First-principles data

crystal & symmetry & theory & density [g/cm³] & energy above competing phases [meV/atom] & cohesive energy [eV/atom] \\
\hline
monoclinic Ni₃Sr₂Sb₂O₁₂ & C2/m & r²SCAN & 5.19 & 5 & 4.76 \\